HoNi5As3 (Cmcm, no. 63)
functional: PBE
formation enthalpy: -0.51 eV/atom

GeSb2S4 (I-4m2, no. 119)
functional: AM05
formation enthalpy: -0.13 eV/atom

alpha-gallium oxide (R-3c, no. 167)
functional: r2SCAN+rVV10
remark: doubtful: it includes the strain energy of another functional's geometry
formation enthalpy: -2.16 eV/atom
experiment: Ga2O3 (C2/m): formation enthalpy -1089 kJ/mol (298.15 K)

Cs2PbBrI5 (I4mm, no. 107)
functional: PW91
remark: doubtful: it includes the strain energy of another functional's geometry
formation enthalpy: -1.02 eV/atom

Mg3Zn4O7 (R3m, no. 160), ordering with R3m symmetry, 43% of pairs unlike
functional: PBEsol
formation enthalpy: -2.00 eV/atom

MoCr3O8 (P2/m)
functional: LAK
remark: doubtful: it includes the strain energy of another functional's geometry
formation enthalpy: -2.25 eV/atom

ordered Ca0.5Sr0.5TiO3 (P4mm, no. 99)
functional: LDA
remark: doubtful: it includes the strain energy of another functional's geometry
formation enthalpy: -3.53 eV/atom

PtNi3Sn2Si2 (Pm, no. 6)
functional: PBE
formation enthalpy: -0.40 eV/atom

ordered Sc0.6Al0.4N (C2/m, no. 12)
functional: PBEsol
formation enthalpy: -1.72 eV/atom

Ba2SbTaO6 (P4/mmm, no. 123)
functional: r2SCAN
formation enthalpy: -2.65 eV/atom

ordered ZnS0.5Se0.5 (P-4m2, no. 115)
functional: PBE+D3(BJ)
formation enthalpy: -0.76 eV/atom

LiAg2Ga (Fm-3m, no. 225)
functional: r2SCAN
formation enthalpy: -0.20 eV/atom

rock-salt SnAs (Fm-3m)
functional: PBEsol
formation enthalpy: -0.10 eV/atom

AlB3N2Sb2 (Pmm2, no. 25)
functional: LDA
remark: doubtful: it includes the strain energy of another functional's geometry
formation enthalpy: 0.14 eV/atom

Ca6PAsCl6 (P4/mmm, no. 123)
functional: r2SCAN
remark: doubtful: it includes the strain energy of another functional's geometry
formation enthalpy: -2.30 eV/atom

TaWS2Se2 (P3m1, no. 156)
functional: PET-OMat-S (machine-learned potential)
remark: doubtful: it includes the strain energy of another functional's geometry
formation enthalpy: -0.77 eV/atom

ZrSi5N8 (I-4, no. 82)
functional: LDA
formation enthalpy: -1.34 eV/atom

Zr2V3Mn (R-3m, no. 166)
functional: PBEsol
formation enthalpy: -0.12 eV/atom

PbAlSiH (P3m1, no. 156)
functional: optB88-vdW
formation enthalpy: 0.19 eV/atom

Rb2ZrWCl6 (P-3m1)
functional: optB88-vdW
formation enthalpy: -1.61 eV/atom

ZrAgSi2 (P4/nmm)
functional: PET-OMAD-S (machine-learned potential)
formation enthalpy: -0.47 eV/atom

Pb3Ga5 (C222, no. 21)
functional: PBEsol
formation enthalpy: 0.07 eV/atom

ordered Si0.5Ge0.5 (P3m1, no. 156)
functional: PBE
formation enthalpy: 0.03 eV/atom

ordered W0.5Mo0.5Se0.75Te1.25 (P3m1, no. 156)
functional: rev-vdW-DF2
formation enthalpy: -0.29 eV/atom